Calculated properties

HSE06 ΔSCF on r²SCAN+rVV10 geometries predicts that a surface Hf atom (bonded to 3 O and 3 F, and to O of the adsorbate; 2.7 Å below the adsorbate-free surface's top heavy atom) beside intact adsorbed MeOH on amorphous HfO2 with 6.7 F per nm² (coverage 0.84 per nm²) (remark: its lab check passed, but had no case like this; one small patch, and a learned potential made the glass; the surface is metastable, as it has a lower form; its calibration, in a metal, may not carry over; a bond of the surface opens; less sure for a transition metal in a compound) has a Hf 4f7/2 BE (vs. E_vac of the adsorbate-free surface, one-point calibration to experiment) of 22.60 eV.